First-principles data

BeAl2SiN4 (space group I-42m) by DFT (r2SCAN) => quadrupole coupling size (N) 0.958 MHz, highest NQR line (N) 0.864 MHz
TaCo4Zn3 (space group I4/mmm) by DFT (r2SCAN) => quadrupole coupling size (Co) 8.03 MHz, highest NQR line (Co) 1.59 MHz
Ca<sub>2</sub>ZnO<sub>3</sub> (space group Cmc2<sub>1</sub>, no. 36) by DFT (r2SCAN) => quadrupole coupling size (Zn) 10.1 MHz, highest NQR line (Zn) 2.67 MHz
La<sub>2</sub>MgCoZn (space group P4/mmm, no. 123) by DFT (r2SCAN) => quadrupole coupling size (Mg) 8.94 MHz, highest NQR line (Mg) 2.68 MHz, field gradient Vzz (Co) -14.1 ×10²¹ V/m², field gradient's asymmetry (Co) 0.00, quadrupole coupling size (Co) 144 MHz, highest NQR line (Co) 30.8 MHz
ThMn<sub>4</sub>Al<sub>8</sub> (space group I4/mmm, no. 139) by DFT (r2SCAN) => quadrupole coupling size (Mn) 22.9 MHz, highest NQR line (Mn) 6.44 MHz
Tl<sub>2</sub>Ag<sub>2</sub>HfSe<sub>4</sub> (space group C2/m, no. 12) by r2SCAN+rVV10 => quadrupole coupling size (Hf) 771 MHz, highest NQR line (Hf) 154 MHz
Zr2CuIn (space group I4/mmm) by DFT (r2SCAN) => quadrupole coupling size (In) 14.8 MHz, highest NQR line (In) 2.47 MHz
TlYIn2Cl6 (space group P21/c) by r2SCAN+rVV10 => quadrupole coupling size (In) 29.3 MHz, highest NQR line (In) 4.73 MHz